- clean Ru(0001) surface, reaction AlH3(NMe3) → AlH2(NMe3)* + H* (AlH3(NMe3) = trihydrido(trimethylamine)aluminium), 1.01 nm² cell: r2SCAN+rVV10 Bader partial charge on the reacting Ru atom in the transition-state structure -0.49 e, Bader partial charge on the reacting Al atom in the transition-state structure 2.20 e, Bader partial charge on the reacting H atom in the transition-state structure -0.25 e
- clean Cu(111) surface, reaction Ru(EtCp)2 → Ru(EtCp)* + EtCp* (Ru(EtCp)2 = bis(ethylcyclopentadienyl)ruthenium) at a full inhibitor layer of iodoethane (bound by EtI → C2H5* + I*; 2.7 per nm²), less one molecule per cell,, 1.48 nm² cell: r2SCAN+rVV10 (remark: an unconfirmed saddle; the inhibitors move aside, over an unknown barrier) Bader partial charge on the reacting Ru atom in the transition-state structure 0.39 e
- methylated amorphous SiO2 (a model of SiOCH), with 2.8 Si-CH3 and 1.4 OH per nm², carrying the product of O-H* + Ru(dmbd)(CO)3 → O-Ru(CO)3(dmbd·H)*, reaction Ru(CO)3(dmbd·H)* + H2 → RuH(CO)3* + dmbd·H2, 1.45 nm² cell: r2SCAN+rVV10 (remark: one patch of a glass that a learned potential made; the slab may have a lower form) Bader partial charge on the reacting Ru atom in the transition-state structure 1.09 e, Bader partial charge on the reacting C atom in the transition-state structure -0.21 e